DFT results

| Formula | System | Theory | Remark | Result |
|---|---|---|---|---|
| Si–C bond oxidation by H2O2 in aqueous solution for the Si(OSiH3)(OH)2-CH3 cluster model of low-k organosilicate glass | stepwise oxidative pathway, 1 M etchant, 3 added explicit waters | PBE0-D3(BJ)/SMD//B3LYP-D4 | this method missed its lab check; in ωB97M-V/SMD it lies below a neighboring minimum, so is no barrier from that side | relative Gibbs free energy of TS1 (Si-O bond forming and 2 H transfers, 25 °C, separated reactants set to zero) 92.2 kJ/mol |
| Si-C scission of SiF3-CH2F by HF2⁻ in water, modelling a low-k film before or after plasma exposure | 3 added explicit waters, c(etchant) = 1 mol/L, along the associative path | ωB97M-V/SMD//B3LYP-D4 | this method missed its lab check; no saddle was found, so a constrained structure stands in for it | Gibbs free energy of the first transition state (Si-F bond formation and H transfer) relative to the separated reactants at 25 °C 28.9 kJ/mol |
| reaction of water with Ge(OH)3-OSiH3 (SiGe oxide cluster model) that breaks the Ge–O bond in aqueous solution | 4 additional explicit water molecules, pure water, associative mechanism | PBE0-D3(BJ)/SMD//B3LYP-D4 | this method missed its lab check; in ωB97M-V/SMD it lies below a neighboring minimum, so is no barrier from that side | ΔG of TS1 for Ge-O bond formation at 25 °C with respect to the separate reactants 34.0 kJ/mol; ΔG‡ of TS2 (2 H transfers) measured from the separated reactants at 25 °C 47.6 kJ/mol; Gibbs free energy change at 25 °C from the isolated reactants to the third transition state (transfer of hydrogen) 48.4 kJ/mol; fourth transition-state free energy with respect to infinitely separated reactants (germanium–oxygen bond cleavage, 25 °C) 40.8 kJ/mol |
| HF2⁻-induced Si-H bond rupture in the Si(GeH3)3-H cluster of SiGe, with NH4⁺, in water | 3 extra explicit H2O, [preassociated etchant] = 1 M, associative mechanism | PBE0-D3(BJ)/SMD//B3LYP-D4 | this method missed its lab check; no saddle was found, so a constrained structure stands in for it | Gibbs free energy of the first transition state (Si-F bond formation and H transfer) relative to the separated reactants at 25 °C 73.8 kJ/mol |
| H3PO4-induced splitting of the Si–N bond in a water-solvated silicon nitride cluster (Si(OH)3-NH2) | 6 added explicit waters, c(etchant) = 1 mol/L, along the associative path | ωB97M-V/SMD//B3LYP-D4 | this method missed its lab check; the vibrations don't confirm a saddle | ΔG of TS1 for Si-O bond formation at 25 °C with respect to the separate reactants -1.0 kJ/mol |
| solution-phase oxidation of the Si-Si linkage of SiF3-Si(GeH3)3 (a molecular cluster representing SiGe) by HO2⁻ in water | stepwise oxidative pathway, 1 M etchant, 3 added explicit waters | PBE0-D3(BJ)/SMD//B3LYP-D4 | this method missed its lab check; no saddle was found, so a constrained structure stands in for it | ΔG of TS1 for Si-O bond formation at 25 °C with respect to the separate reactants 31.9 kJ/mol |
| the aqueous oxidation of the Si-Si bond of SiH(OSiH3)(SiH3)-SiH3 (a cluster model of silicon's native oxide) by H2O2 with NH3 | 3 further explicit waters, etchant at 1 mol/L, its parts already together, multistep oxidation | r2SCAN-D4/SMD//B3LYP-D4 | this method missed its lab check; in ωB97M-V/SMD it lies below a neighboring minimum, so is no barrier from that side | Gibbs free energy of the first transition state (Si-O bond formation and H transfer) relative to the separated reactants at 25 °C 25.9 kJ/mol |
| aqueous cleavage of the Ge-Si bond of GeH2-Si on an edge of a ten-atom cage cut from silicon and capped with H, as on a (100) face, with Si elsewhere (a cluster model of SiGe) by water | direct reaction in pure water with 3 more waters included explicitly, no intermediate adduct | ωB97M-V/C-PCM//B3LYP-D4 | this method missed its lab check; no saddle was found, so a constrained structure stands in for it | ΔG(TS1) vs. separated reactants (Ge-O forms, Ge-Si breaks, 25 °C) 189.8 kJ/mol |
| the aqueous cleavage of the Al-P bond of Al(OH)2(H2O)-PH2 (a cluster model of AlP) by H3PO4 | 3 further explicit waters, etchant at 1 mol/L, a path on which the metal first binds the new group | LC-ωPBE-D3(BJ)/SMD//B3LYP-D4 | this method missed its lab check; in ωB97M-V/SMD it lies below a neighboring minimum, so is no barrier from that side; includes the metal's uptake of water; the metal may hold too few waters | Gibbs free energy of the first transition state (Al-O bond formation and H transfer) relative to the separated reactants at 25 °C -3.4 kJ/mol; ΔG‡ of TS2 (3 H transfers) measured from the separated reactants at 25 °C -3.7 kJ/mol; fourth transition-state free energy with respect to infinitely separated reactants (aluminum–phosphorus bond cleavage, 25 °C) -95.4 kJ/mol |
| cleavage of the Si–H bond in the SiH(GeH3)2–H cluster model of SiGe by NH2O⁻ in aqueous solution | 3 added explicit waters, c(etchant) = 1 mol/L, along the associative path | r2SCAN-D4/SMD//B3LYP-D4 | this method missed its lab check; no saddle was found, so a constrained structure stands in for it | ΔG of TS1 for Si-O bond formation at 25 °C with respect to the separate reactants 28.0 kJ/mol |
| Si-Br cleavage in Si(SiH3)3-Br by F⁻ (halogen-etched Si cluster model, aqueous) | 2 added explicit waters, c(etchant) = 1 mol/L, along the associative path | ωB97M-V/C-PCM//B3LYP-D4 | this method missed its lab check; no saddle was found, so a constrained structure stands in for it; in ωB97M-V/SMD it lies below a neighboring minimum, so is no barrier from that side | ΔG of TS1 for Si-F bond formation at 25 °C with respect to the separate reactants 29.2 kJ/mol |
| the aqueous cleavage of the Ge-Si bond of GeH2(SiH3)-SiH3 (a cluster model of SiGe) by water | 4 further explicit waters, in pure water, direct path with no adduct | ωB97M-V/C-PCM//B3LYP-D4 | this method missed its lab check; a structure keeps a stray imaginary mode | Gibbs energy of the first transition state relative to the separated reactants (2 Ge-O bonds form and Ge-Si breaks, 25 °C) 216.4 kJ/mol |